Simulation summary

We ran optB88-vdW//rev-vdW-DF2 on WCl3 on W(110) (remark: the same calculation in rev-vdW-DF2 missed its lab check on binding energies; some starts fell apart, so it may be short-lived) and found that its harmonic free energy of adsorption at 10 Pa (200 °C) is -4.20 eV, its harmonic free energy of adsorption at 10 Pa (300 °C) is -3.90 eV and its harmonic free energy of adsorption at 10 Pa (400 °C) is -3.61 eV.
We ran rev-vdW-DF2 on cyclo[CH2CH2CH2CH2CH2] adsorbed on Ru(10-11) (remark: this method missed its lab check on binding energies) and found that its harmonic free energy of adsorption at 10 Pa (200 °C) is 0.46 eV, its harmonic free energy of adsorption at 10 Pa (300 °C) is 0.70 eV and its harmonic free energy of adsorption at 10 Pa (400 °C) is 0.93 eV.
We ran rev-vdW-DF2 on Al/Ni-terminated NiAl(110) with adsorbed AlF3 (remark: this method missed its lab check on binding energies) and found that its harmonic free energy of adsorption at 10 Pa (200 °C) is -0.62 eV, its harmonic free energy of adsorption at 10 Pa (300 °C) is -0.36 eV and its harmonic free energy of adsorption at 10 Pa (400 °C) is -0.11 eV.
We ran optB88-vdW//rev-vdW-DF2 on MoBr4* on tetragonal MoSi2(110) (Mo/Si termination) (remark: the same calculation in rev-vdW-DF2 missed its lab check on binding energies) and found that its harmonic free energy of adsorption at 10 Pa (200 °C) is -3.84 eV, its harmonic free energy of adsorption at 10 Pa (300 °C) is -3.54 eV and its harmonic free energy of adsorption at 10 Pa (400 °C) is -3.25 eV.
We ran rev-vdW-DF2 on ring-closed CH(SiH3)CHCHCHCH adsorbed on the silicon-terminated (111) face of NiSi2 (remark: this method missed its lab check on binding energies) and found that its harmonic free energy of adsorption at 10 Pa (200 °C) is 0.09 eV, its harmonic free energy of adsorption at 10 Pa (300 °C) is 0.38 eV and its harmonic free energy of adsorption at 10 Pa (400 °C) is 0.66 eV.
We ran optB88-vdW//rev-vdW-DF2 on MoOF on Mo(111) (remark: the same calculation in rev-vdW-DF2 missed its lab check on binding energies) and found that its harmonic free energy of adsorption at 10 Pa (200 °C) is -4.99 eV, its harmonic free energy of adsorption at 10 Pa (300 °C) is -4.69 eV and its harmonic free energy of adsorption at 10 Pa (400 °C) is -4.40 eV.
We ran rev-vdW-DF2 on CH3CHNCH3 adspecies on the Al termination of CuAl2(001) (theta phase) (remark: this method missed its lab check on binding energies) and found that its harmonic free energy of adsorption at 10 Pa (200 °C) is -0.75 eV, its harmonic free energy of adsorption at 10 Pa (300 °C) is -0.46 eV and its harmonic free energy of adsorption at 10 Pa (400 °C) is -0.18 eV.
When Al/Rh-terminated RhAl(110) with adsorbed NH3 is calculated with rev-vdW-DF2 (remark: this method missed its lab check on binding energies), the harmonic free energy of adsorption at 10 Pa (200 °C) is 0.25 eV, the harmonic free energy of adsorption at 10 Pa (300 °C) is 0.47 eV and the harmonic free energy of adsorption at 10 Pa (400 °C) is 0.68 eV.